{"formula": "LiSr2Ge3", "sg": "Fmmm, orthorhombic", "case": "r2SCAN-optimized geometry with lattice parameters a < b < c", "xc": "r2SCAN meta-GGA", "G/A (ballistic) across (001) [×10¹⁵ S/m²]": 0.0709, "G/A (ballistic) across (100) [×10¹⁵ S/m²]": 0.109, "G/A (ballistic) across (010) [×10¹⁵ S/m²]": 0.0540, "G/A (ballistic) across (110) [×10¹⁵ S/m²]": 0.0871, "G/A (ballistic) across (101) [×10¹⁵ S/m²]": 0.101, "G/A (ballistic) across (011) [×10¹⁵ S/m²]": 0.0674}
{"formula": "pristine molybdenum (110) substrate", "case": "surface Mo atom (bonded to 10 Mo, and to Cl of the adsorbate; level with the adsorbate-free surface's top heavy atom; one of 4 alike) beside reacted AlCl3 (split into AlCl (on Mo) and 2 × Cl (on Mo)), surface coverage 0.89 nm⁻²", "xc": "r²SCAN ΔSCF on r²SCAN+rVV10 geometries", "remark": "its lab check passed, but had no case like this; other products may be lower", "Mo 3d5/2 binding energy (referenced to the Fermi level, calibrated to one measured line) [eV]": 227.75, "Mo 3d5/2 core-level shift with respect to the substrate line [eV]": -0.15, "Mo 3d5/2 initial-state shift vs. the substrate line [eV]": 0.00, "final-state term of ΔEB(Mo 3d5/2) relative to the substrate peak [eV]": -0.15}
{"formula": "gas-phase dissociative electron attachment e⁻ + YCl2(SMe) → YCl2 + SMe⁻", "xc": "PBE0-D3(BJ)//ωB97X-D3(BJ)", "remark": "not checked against measurements", "reaction threshold energy from thermochemistry at 0 K [eV]": 1.99}
{"formula": "gaseous AlH2(SiMe3)", "case": "name: dihydrido(trimethylsilyl)aluminium", "xc": "binary-encounter-Bethe (BEB) theory on Hartree-Fock orbitals with an ωB97M-V threshold", "remark": "not checked against measurements", "total electron impact ionisation cross-section at 70 eV [Å²]": 16.3, "total electron impact ionisation cross-section at 100 eV [Å²]": 15.3, "total electron impact ionisation cross-section at 200 eV [Å²]": 11.6, "total electron impact ionisation cross-section at 500 eV [Å²]": 6.56, "total electron impact ionisation cross-section at 1000 eV [Å²]": 3.92}
{"formula": "pristine ruthenium (0001) substrate", "case": "Cl atom (bonded to 3 Ru of the surface) of reacted SiMe2Cl2 (split into C2H6ClSi (on Ru) and Cl (on Ru)), surface coverage 0.99 nm⁻²", "xc": "r²SCAN+rVV10", "remark": "other products may be lower", "shortest Cl(adsorbate)–Ru(surface) bond length [Å]": 2.46, "d_max(Cl–Ru) to the surface [Å]": 2.49, "height above the topmost non-hydrogen atom of the adsorbate-free surface [Å]": 1.9}
{"formula": "rock salt Al0.75Sc0.25N with In on 16.7% of the cation sites", "case": "stress-free, one quasi-random Al28Sc12In8N48 cell", "xc": "r²SCAN+rVV10", "mean Bader charge on Al atoms [e]": 2.52, "mean Bader charge on Sc atoms [e]": 1.91, "mean Bader charge on In atoms [e]": 1.67, "mean Bader charge on N atoms [e]": -2.22}
{"formula": "O vacancy near the SiO2/polar-GaN interfaces", "case": "SiO2/GaN interface #2 (N-polar, (000-1)), 2.7 Å on the amorphous SiO2 side, bonded to 2 Si, EF at the valence-band top of GaN, O2 molecules as reference", "xc": "HISS", "remark": "one site in one model; not checked against measurements", "formation energy, charge state +1 [eV]": 3.07, "formation energy, charge state 0 [eV]": 6.07}
{"formula": "Cl-doped amorphous In-Ga-O (one Cl_O, In:Ga = 1:1)", "case": "fourfold O site in the pristine host, with Ga at 2.02 Å and In at 2.09, 2.17 and 2.33 Å", "xc": "r2SCAN meta-GGA", "remark": "a learned potential made the glass; not checked against measurements; one site in one model; the ion has left its site, so it's more like an interstitial near a neutral vacancy", "(1+/1-) level's depth below the conduction band minimum [eV]": -0.32}
{"formula": "Al(CH3CH(CH2)CH3)2* + IrCl(CO)3* → Al(CH3CH(CH2)CH3)2Cl* + Ir(CO)3* on the Al/Ir-terminated IrAl(110) surface", "xc": "optB88-vdW//rev-vdW-DF2", "remark": "this method puts whole depositions too far uphill; an adsorbate has partly split", "ΔE_rxn (species adsorbed separately) [eV]": -0.71}
{"formula": "InGaZnO4 in the amorphous phase", "case": "Ga atom (bonded to 4 O; 2.56 Å from the defect) at an O vacancy holding two H (charge 0; as two H on metals; the missing O was bonded to 2 In, 1 Ga and 1 Zn; nearest metals In at 2.1 Å, Zn at 2.2 Å, Ga at 2.3 Å, In at 2.6 Å and Zn at 3.0 Å)", "xc": "r2SCAN meta-GGA", "remark": "not checked against measurements; a learned potential made the glass; with the core hole its sign may differ", "initial-state Ga 1s binding energy relative to the average for gallium in the defect-free film [eV]": -0.05, "ΔEB(Ga 1s, initial state) with respect to the same site in the defect-free cell [eV]": 0.01}
{"formula": "non-crystalline In–Ga–Zn oxide with [In]:[Ga]:[Zn] = 1:4:1", "case": "Ga atom (bonded to 6 O; 3.15 Å from the defect) at an O vacancy holding two H (charge 0; as two H on metals; the missing O was bonded to 1 In and 2 Ga; nearest metals Ga at 2.1 Å, Ga at 2.4 Å, In at 2.5 Å, Ga at 2.9 Å and Ga at 3.3 Å)", "xc": "HSE06 on r²SCAN geometries", "remark": "such values missed their lab check; a learned potential made the glass; the sign means little, as η is near 1", "C_Q(⁷¹Ga) [MHz]": -18.2}
{"formula": "Cu2O/Cu(111) interface with fcc Cu and a thin melt-quenched Cu2O layer", "case": "layer loading 41 atoms per square nanometre, mean of 2 model structures, 89 Å² cell in plane", "xc": "PBEsol + Boltzmann transport", "remark": "the same calculation in r2SCAN missed its lab check; a learned potential made the layer", "complement of the specularity parameter, 1 - p (0 for specular scattering)": 0.638, "thickness-normalised excess resistivity Δρ·d for one surface of a thick film [μΩ cm nm]": 7.38}
{"formula": "Ir thermal ALD on Ir(111) with a CpIr(CO)2–O2–H2 pulse sequence", "case": "doses: 10 Pa for 2 s then 100 Pa for 10 s then 100 Pa for 10 s, with 5 s purges", "xc": "a mean-field microkinetic model on r²SCAN+rVV10//rev-vdW-DF2 (worse than guessing on published processes)", "remark": "this model missed its lab check; the precursor already loosens a ligand as it lands; the model has no sink for the precursor's carbon, so any that stays limits growth; self-limited growth", "net Ir deposition per ALD cycle at 200 °C [atoms/nm²]": 1.7, "net Ir deposition per ALD cycle at 300 °C [atoms/nm²]": 6.2, "net Ir deposition per ALD cycle at 400 °C [atoms/nm²]": 4.4}
{"formula": "gas-phase dissociative electron attachment e⁻ + AlCl(OMe) → AlCl + OCH3⁻", "xc": "r²SCAN-D4//ωB97X-D3(BJ)", "remark": "not checked against measurements", "reaction threshold energy from thermochemistry at 0 K [eV]": 1.54}
{"formula": "a shorted capacitor of polar (Pca21) Hf0.5Zr0.5O2 (111) between Rh(111) electrodes", "case": "6 cation planes thick, ordered alloy, fcc Rh strained to fit the film, abrupt single-domain model, polarization counted from cubic fluorite, planes counted from the interface that the polarization points away from", "xc": "r²SCAN+rVV10", "remark": "not checked against measurements", "out-of-plane component of the cation–anion relative polar displacement for cation layer 1 [Å]": 0.14, "out-of-plane component of the cation–anion relative polar displacement for cation layer 2 [Å]": 0.18, "out-of-plane component of the cation–anion relative polar displacement for cation layer 3 [Å]": 0.18, "out-of-plane component of the cation–anion relative polar displacement for cation layer 4 [Å]": 0.18, "out-of-plane component of the cation–anion relative polar displacement for cation layer 5 [Å]": 0.17, "out-of-plane component of the cation–anion relative polar displacement for cation layer 6 [Å]": 0.23}
{"formula": "gaseous InCl(NMe2)", "case": "name: chloro(dimethylamido)indium", "xc": "ωB97X-D3(BJ)", "zero-point energy correction [eV]": 2.179}
{"formula": "disilicon dinitride oxide", "sg": "Cmc21, orthorhombic", "case": "Li_Si center", "xc": "DD-RSH-CAM", "remark": "the host's gap may be too wide", "(3+/0) level relative to the valence band maximum [eV]": 1.81, "(3+/0) level's depth below the conduction band minimum [eV]": 6.30, "acceptor ionization energy (0/1-) [eV]": 2.79, "(0/1-) level's depth below the conduction band minimum [eV]": 5.32, "(1-/2-) level relative to the valence band maximum [eV]": 3.48, "(1-/2-) level's depth below the conduction band minimum [eV]": 4.62}
{"formula": "Al3Ta-on-Al3Ta(110) thermal ALD (Al-terminated starting surface, Ta(CH3)3Cl2 pulse then Al(CH3)3 pulse)", "case": "doses: 10 Pa for 2 s then 100 Pa for 10 s, with 5 s purges", "xc": "a mean-field microkinetic model on rev-vdW-DF2 (worse than guessing on published processes)", "remark": "this model missed its lab check; growth from the precursor alone may be false; the model has no sink for the precursor's carbon, so any that stays limits growth; saturation is unsure, as dense layers rebuild the surface; no growth of Al3Ta, with solid TaC favoured; that may be false, as this functional puts deposition too far uphill; not yet steady", "net Al deposition per ALD cycle at 200 °C [atoms/nm²]": 0.00, "net Ta deposition per ALD cycle at 200 °C [atoms/nm²]": 0.00, "net Al deposition per ALD cycle at 300 °C [atoms/nm²]": 0.18, "net Ta deposition per ALD cycle at 300 °C [atoms/nm²]": 0.0094}
{"formula": "β-silicon nitride", "case": "S_N center, on N bonded to 3 Si at 1.73 Å on average, magnetization 0 μB per cell at charge +1 and 1 μB per cell at charge 0", "xc": "r²SCAN + one-dimensional multiphonon theory with HSE06 coupling", "remark": "one charge is never the lowest (negative U); one vibration describes it poorly; from an extrapolated curve; near or past the s-wave limit, so it only shows fast capture; such values missed their lab check badly, and real capture can be far faster", "electron capture cross section by direct multiphonon emission at 300 K for the defect in charge state +1 [cm²]": 1e-13}
{"formula": "hydroxylated α-Al2O3(0001), with 15.3 bridging OH per nm²", "case": "1.37 nm² cell", "xc": "r²SCAN+rVV10", "valence band edge of the slab, referenced to the vacuum level [eV]": -5.57, "slab EC relative to the vacuum level [eV]": -0.57}
{"formula": "AlMeCl2 adsorbed on bare Si(100), with buckled dimers (p(2×2))", "case": "coverage 0.85 per nm², reacted: split into AlCl2 (on Si) and CH3 (on Si), 1 Al-C bond opened", "xc": "ωB97M-V//r²SCAN+rVV10", "remark": "the same calculation in r2SCAN+rVV10 missed its lab check; counts from the monomer, though the vapour can be largely dimers; other products may be lower", "reaction energy for chemisorption from the gas, with reaction at the surface (negative = exothermic) [eV]": -2.66}
{"formula": "adsorbed PF3 on Si-terminated Mo3Si(110)", "xc": "optB88-vdW//rev-vdW-DF2", "remark": "the same calculation in rev-vdW-DF2 missed its lab check", "adsorption energy ΔE_ads (exothermic negative) [eV]": -1.43, "E_form (ref. HF(g), PH3(g), H2(g)) [eV]": -2.97}
{"formula": "wurtzite gallium nitride", "sg": "P63mc, hexagonal", "case": "Ru_Ga center, +1 charge state, 1 × 10²⁰ defects per cm³, at 300 K within the relaxation time approximation, excluding scattering by free carriers", "xc": "PBEsol (partly with r²SCAN force constants) + T-matrix and Boltzmann transport", "remark": "the same calculation in r2SCAN missed its lab check on dopants that give free carriers; the defect's scattering is probably a little low; from a small supercell, whose images affect the defect strongly", "phonon frequency at 50% cumulative lattice thermal conductivity [THz]": 2.1, "Λph at 50% cumulative κph [nm]": 780}
{"formula": "SiMe3Cl adsorbed on bare cubic TaN(100), distorted", "case": "coverage 0.65 per nm², intact", "xc": "vdW-DF2", "remark": "the thin slab distorts; the surface is metastable, as it has a lower form; at best metastable, as a reacted form is lower in r2SCAN+rVV10", "shortest bond length between an Cl atom of the adsorbate and an Ta atom of the surface [Å]": 2.94}